Computed values

At the r2SCAN+rVV10 level, the (110) surface of HfPdAgIn [F-43m] (4.7 Å film) shows an electronic DOS in a window of about ±0.2 eV centered on the Fermi energy of 0.640 states/eV per atom.
According to MACE-MPA-0 (machine-learned potential), Ni$_{6}$Ga$_{8}$Al [R$\bar{3}$] has a formation energy per atom of -0.43 eV atom⁻¹.
According to vdW-DF2, the (10-10) surface of BaCa3Pd [P63/mmc] (21.1 Å film) (remark: doubtful: it includes the strain energy of another functional's geometry) has a surface energy σ of 0.35 J/m^2.
At the BEEF-vdW level, AuAgGe$_{4}$P$_{4}$ [P2/c] (remark: doubtful: it includes the strain energy of another functional's geometry) shows a formation energy per atom of 0.20 eV atom⁻¹.
According to r²SCAN, a tin substitutional on antimony (site 2 of 3) in Ge$_{2}$BiSb$_{3}$Te$_{8}$ [Cm] (1 of 9 replaced) (remark: doubtful: it includes the strain energy of another functional's geometry) has a substitution energy E$_{sub}$ of -0.24 eV.
At the r²SCAN level, UMoC$_{2}$ (001) [Pnma] (5.5 Å thick) shows an average nearest-neighbor distance ⟨d$_{NN}$⟩ of 2.059 Å, a film thickness measured between the outermost atomic centers of 4.777 Å and a shortest nearest-neighbor distance of 1.976 Å.
At the r²SCAN level, a neutral Se vacancy (2-fold site) in Al5As3Se3 [Pm] (33-atom cell) shows a mean outward NN displacement Δr around the defect of -0.334 Å and a maximum host-atom displacement Δr$_{max}$ of 0.433 Å.
At the HSE06 level, Sr8Sb5S [I-4] shows an electronic DOS in a window of about ±0.4 eV centered on the Fermi energy of 0.466 states/eV per atom.
According to r²SCAN, neutral aluminum on the vanadium site (site 1 of 2) in MgV$_{4}$AlC$_{2}$ [P$\bar{6}$m2] (supercell size: 32 atoms) has an electronic DOS in a window of about ±0.4 eV centered on the Fermi energy of 0.588 states/eV per atom.
At the PBEsol level, the (100) surface of Rb2PdP2 [Cmcm] (13.0 Å film) shows an ionisation energy of 2.22 eV.
At the rev-vdW-DF2 level, a silver substitutional on palladium (6-fold site) in LuPdAl [P31m] (1 of 9 replaced) (remark: doubtful: it includes the strain energy of another functional's geometry) shows a substitution energy E$_{sub}$ of 1.65 eV.
According to PET-OMat-S (machine-learned potential), the (010) surface of CoRhAs2 [P21/m] (3.5 Å film) has a surface energy σ of 0.43 J/m^2.
At the PBEsol level, LaAuO [R-3m] shows a hole eff. mass (directional harmonic avg.) of 0.986 m_0, a Hill shear modulus of 31.24 GPa, a Young's modulus (Voigt–Reuss–Hill average) of 84.19 GPa, an elastic constant C$_{11}$ of 134.1 GPa and an elastic constant C$_{12}$ of 77.30 GPa.
At the PBEsol+D3 level, the (010) surface of CsNa2H2F [Immm] (11.5 Å film) shows a CBM depth below vacuum of 0.70 eV.
According to PET-MAD-S 1.6 (machine-learned potential), a neutral gold vacancy in La$_{5}$Pd$_{2}$Au [I4/mcm] (32-atom simulation cell, with respect to the elemental phases) (remark: doubtful: it relaxed to a cell whose proportions differ from the given one's by over 8%) has a ΔE$_{f}$ of 2.88 eV.
According to SevenNet-l3i5 (machine-learned potential), ordered Ge$_{0.375}$Sn$_{0.375}$Si$_{0.25}$ [Cm] has a Hill shear modulus of 21.64 GPa, a Young's modulus (Voigt–Reuss–Hill average) of 57.87 GPa, a maximum phonon frequency at Γ (simulation cell) of 411.9 1/cm, a formation energy referenced to the I$\bar{4}$2m phases of Ge$_{3}$Si$_{5}$ and Ge$_{3}$Sn$_{5}$ of 26.81 meV per atom, a Poisson's ratio from the Hill-averaged bulk and shear moduli of 0.337 and an empirically estimated Vickers hardness of 3.268 GPa.